Crystal	System	Theory	Remark	Activation energy of the vacancy hop relative to Ru's own (barrier difference less binding) [eV]
Ti on Ru's site in amorphous Ru72B28	mean over sites	RPBE on r2SCAN geometries	the same calculation in r2SCAN missed its lab check; a learned potential made the glass; some hops differ from the host atom's; only 1 site gave a value; sites were chosen for an easy hop of the host's atom	-0.50